Simulation summary

Y3HfZn2Al6 (R3m, rhombohedral) was studied in PET-OMat-S (machine-learned potential), where its ΔE_f equals -0.5 eV/atom.
Sr4ZnCdSi4O2S12 (P-4, tetragonal) ([100] axis strained uniaxially by +3%) was studied in r2SCAN, where its theoretical band-gap energy equals 3.6 eV.
Within optB88-vdW, TaAgCu (P4/nmm, tetragonal) (-1.5% uniaxial deformation along [100], cell otherwise fixed) is found to have a density of states N(E) averaged over approximately E_F ± 0.2 eV of 0.393 states/eV per atom, a strain energy per atom of 2.895 meV per atom and a uniaxial tensile stress (negative in compression) of -4.071 GPa.
CaGeTe2 (P4/mmm) was studied in PET-OMAD-S (machine-learned potential), where its B_0 equals 40 GPa.
Within PBEsol, MgLaYAl (P4_2/mmc, tetragonal) is found to have a density of states N(E) averaged over approximately E_F ± 0.4 eV of 0.796 states/eV per atom and a ΔE relative to the F-43m configuration of 18.82 meV per atom.
InGa3P3Sb (P3m1) was studied in PBEsol, where its B_0 equals 67 GPa.
MoCr4Zn (F-43m, cubic) was studied in PET-OMat-S (machine-learned potential), where its ΔE_f equals 0.1 eV/atom.
Sb2AlNAs2 (P-3m1, trigonal) was studied in r2SCAN, where its density of states N(E) averaged over approximately E_F ± 0.2 eV equals 0.220 states/eV per atom.
Within r2SCAN, Bi2CN2O2 (P-3m1, trigonal) (biaxial ε_∥ = +2.4%, (10-10) plane) is found to have a strain energy per atom of 7.836 meV per atom and a mean in-plane stress (negative in compression) of 3.457 GPa.
Within PBEsol, Fe6Ga2N (P4/mmm) is found to have a mean atomic volume of 11 Å3/atom.
Ti6ZnSn (P4/mmm, tetragonal) ([001] axis strained uniaxially by -3%) was studied in LDA, where its theoretical band-gap energy equals 0.0 eV.
Within r2SCAN+D3(BJ), HfSnS4 (C2/m, monoclinic) (biaxial ε_∥ = +3%, (100) plane) is found to have a mean atomic volume of 24 Å3/atom.